At the DFT-PBEsol level, Cr2CdC [#160] shows a C12 of 83.45 GPa, a C13 of 97.51 GPa, a C33 of 286.0 GPa, a C44 of 85.52 GPa, a highest spin magnetic moment among all atomic sites of 0.396 μB and a Poisson's ratio ν_H in the Hill approximation of 0.244.

According to DFT (r2SCAN), Ba2SnTe3 [#15] (+0.75% biaxial strain in the (001) plane) has a calculated minimum direct band gap of 2.089 eV.

According to MACE-MPA-0 (machine-learned potential), Pd4In2SnSb [#6] (remark: doubtful: it relaxed to a cell whose proportions differ from the given one's by over 8%) has a mean atomic volume of 20 Å^3/atom.

According to DFT-PBEsol, inverse Heusler Fe2CoSi [#216] has an elastic-constant Debye temperature T_D of 552.5 K.

At the MGGAC level, rhombohedral elemental bismuth (-1.5% uniaxial strain along [11-20]) shows a calculated VBM–CBM gap of 0.0 eV. When unstrained Bi (R-3m) is measured, the smallest direct gap is 0.01 eV (semimetal, gap at L point, approximate).

According to PET-OMat-S (machine-learned potential), WRu6Si5 [#65] has a Voigt–Reuss–Hill shear modulus of 63.18 GPa, a VRH-averaged elastic modulus E of 174.4 GPa, a Poisson's ratio ν_H in the Hill approximation of 0.381, a v_L (polycrystal) of 5.792 km s⁻¹, a S-wave velocity of the polycrystalline material of 2.543 km s⁻¹ and an elastic-constant Debye temperature T_D of 361.8 K.

According to DFT (r2SCAN), AsNi2GaO6 [R3] (on the lattice of SbNi2GaO6) has a net magnetic moment μ of 0.0 Bohr magnetons per atom.

At the rVV10 level, C4H5N3O5 [P-1] (+1.5% biaxial strain in the (001) plane) shows an energy relative to the unstrained structure of 0.473 meV per atom and a ⟨σ_∥⟩ (tension positive) of 0.530 GPa.

According to hybrid DFT (HSE06), MgCd2Zn2O5 [#1] (-3% biaxial strain in the (001) plane, other dimensions held) has a calculated VBM–CBM gap of 2.0 eV.

According to hybrid DFT (HSE06), MgCd2Hg2Te5 [#44] (+3% biaxial strain in the (001) plane) has a largest Mg–ligand distance in the first coordination shell of 2.819 Å and an out-of-plane strain normal to (001) of -4.036 %.

At the hybrid DFT (HSE06) level, silver(I) carbonate [#11] (+1.5% uniaxial strain along [100], other dimensions held) shows a calculated VBM–CBM gap of 1.9 eV. As measured, unstrained Ag2CO3 (monoclinic, P21/m) has a band gap of 2.5 eV.

According to MACE-MPA-0 (machine-learned potential), TiMnFePt [#216] has a lowest q = 0 optical phonon frequency ν_opt (minus sign if imaginary) of 146.4 cm⁻¹.

According to PET-OMAD-S (machine-learned potential), Rb2O8IBr [#119] (at 5 GPa) has a mean atomic volume of 17 Å^3/atom.

At the DFT (r2SCAN) level, TaNiGe [P-62m] (remark: doubtful: two programs disagree under PBEsol) shows an imaginary refractive index (589 nm) of 2.564.

According to AM05, antiperovskite Sc3InN has a DOS within ~0.2 eV of E_F of 0.487 states/eV per atom.

At the hybrid DFT (HSE06) level, CsCuSe [P63/mmc] shows a calculated VBM–CBM gap of 1.4 eV.